## Cs3Ag2I [C2/c, no. 15]
PBE0 results
computed band gap: 2.72 eV

## Fe4Co3 [I4/mmm], (100) surface, 4.2 Å film
HSE results
computed band gap: 0.00 eV

## AlBNP [P3m1, no. 156]
GGA-PBEsol results
computed band gap: 1.12 eV

## MgCdHg2Te4 [R3m], (11-20) surface, 4.6 Å film
HSE12 results
computed band gap: 2.70 eV

## ScTe3 [P2_1/m, no. 11]
r²SCAN+rVV10 results
computed band gap: 0.00 eV

## AgCuAl2S4 [I-42m]
r²SCAN+D3(BJ)-ATM results
computed band gap: 1.88 eV

## Al5P4Sb [Cm], (010) surface, 4.0 Å film
GGA-PBEsol results
computed band gap: 1.92 eV

## Sc2Se3 [P2_1/m, no. 11], (010) face, 5.7 Å thick layer
HSE results
computed band gap: 2.08 eV
experiment: bulk Sc2Se3 (Fddd): band gap = 2.13 eV

## GaAl2B2N5 [Imm2, no. 44], (010) face, 14.3 Å thick layer
HSE results
computed band gap: 3.12 eV

## NbW2Mo [Immm, no. 71]
HSE results
computed band gap: 0.00 eV

## Sc5PtAu4 [P4/mmm], (101) surface, 6.6 Å film
HSE results
computed band gap: 0.00 eV

## SiGe3S4 [Cm, no. 8]
HSE06+D3(BJ) results
computed band gap: 0.60 eV

## Al4CO4 [Cmc2_1, no. 36]
r²SCAN0 results
computed band gap: 6.17 eV

## GeHfBr6 [C2/m, no. 12]
HSE results
computed band gap: 3.12 eV

## Ti2NiAu [P4mm], (110) surface, 6.7 Å film
HISS results
computed band gap: 0.00 eV

## SrMg5In6 [Cmmm, no. 65], (010) face, 7.1 Å thick layer
HSE results
computed band gap: 0.00 eV